Calculated properties

Compound & Case & Theory & Remark & Result \\
\hline
a-In–Ga–Zn–O with cation ratio In:Ga:Zn = 1:3:6 & Zn atom (neighbours O at 1.85, 1.90 and 1.93 Å; nearest metal Ga at 3.18 Å; 2.32 Å from the defect) at an O vacancy (charge +2; the missing O was bonded to 1 In and 2 Zn; nearest metals In at 2.1 Å, Zn at 2.3 Å, Zn at 3.0 Å, Ga at 3.3 Å and Zn at 3.4 Å) & HSE06 on r2SCAN geometries & such values missed their lab check; a learned potential made the glass & C_Q (e²qQ/h) of ⁶⁷Zn 56.6 MHz; electric-field-gradient (EFG) asymmetry η 0.19 \\
low-density a-InGaZnO₄ model with ρ = 5.53 g·cm⁻³ & Zn atom (bonded to 4 O at 1.93 to 2.08 Å), defect-free, quenched sample 6 & LAK on r2SCAN geometries & such values missed their lab check; a learned potential made the glass; the sign means little, as η is near 1 & C_Q (e²qQ/h) of ⁶⁷Zn 21.6 MHz \\
amorphous InZnO_x (In/Zn = 1/3) & Zn atom (neighbours O at 1.93, 2.04, 2.12 and 2.15 Å; H at 1.77 Å; nearest metal Zn at 2.66 Å; 1.77 Å from the defect) at interstitial H (charge -1; as H on metal; nearest metals Zn at 1.8 Å, Zn at 1.9 Å, In at 2.1 Å, Zn at 2.9 Å and Zn at 3.0 Å) & HSE06 on r2SCAN geometries & such values missed their lab check; a learned potential made the glass; usually not the lowest form at this charge; the sign means little, as η is near 1 & C_Q (e²qQ/h) of ⁶⁷Zn 7.7 MHz; electric-field-gradient (EFG) asymmetry η 0.89 \\
a-In–Ga–Zn–O with cation ratio In:Ga:Zn = 2:1:1 & Zn atom (bonded to 4 O; 3.00 Å from the defect) at an O vacancy (charge 0; the missing O was bonded to 1 Ga and 2 Zn; nearest metals Ga at 1.6 Å, Zn at 1.6 Å, Zn at 2.8 Å, Zn at 3.0 Å and Zn at 3.3 Å) & LAK on r2SCAN geometries & such values missed their lab check; a learned potential made the glass & C_Q (e²qQ/h) of ⁶⁷Zn -20.3 MHz \\